When the surface step CH2C(O)CHC(CH)O* + O* → CH2C(O)CHC(C)O* + OH* on the (111) face of molybdenum is calculated with r2SCAN+rVV10//rev-vdW-DF2 (remark: not checked against measurements), the ΔE of reaction with adsorbates at infinite separation is -0.27 eV. When the reaction MoOCl4 → MoOCl3* + Cl* (dissociative adsorption) on pristine W(110) surface (1.13 nm² cell) is calculated with r2SCAN+rVV10 (remark: not checked against measurements; a structure isn't fully relaxed), the best-site reaction energy, separated reactants to product (best of the sites found) is -7.41 eV.